First-principles data

compound & system & functional & remark & result \\
\hline
hexagonal close-packed ruthenium (11-20) with a thin melt-quenched TiN cap layer & surface cell of 80 Å², layer of 45 atoms/nm², ensemble average over 2 samples & r2SCAN & a learned potential made the layer & mean Ru-N bond length between added atoms and substrate 2.02 Å; mean Ru-Ti bond length between added atoms and substrate 2.89 Å \\
hexagonal close-packed ruthenium (11-20) with a thin melt-quenched TaN cap layer & surface cell of 80 Å², layer of 45 atoms/nm², ensemble average over 2 samples & r2SCAN & a learned potential made the layer & mean Ru-N bond length between added atoms and substrate 2.08 Å; mean Ru-Ta bond length between added atoms and substrate 2.84 Å \\
N* on hcp Ru(10-10), one adsorbate per cell & cleaved so that the top layer lies 0.78 Å above the next layer, surface cell of 92 Å² & r2SCAN & - & mean Ru-N bond length between added atoms and substrate 1.92 Å \\